DFT results

Q: What does DD-PBE0 on HSE06 geometries give for a cobalt-for-lanthanum substitution in A-La₂O₃ (charge +1, spin 5/2, about C3v symmetry, nucleus: La with 7 O at 2.34 to 2.82 Å, 5.34 Å from the atom with the most spin) (remark: hardly checked against measurements for such a metal; the isotropic part lacks core polarization)?
A: The isotropic part of the ¹³⁹La hyperfine tensor is -0.50 MHz and the b(¹³⁹La) (A∥ = a_iso + 2b) is 0.14 MHz.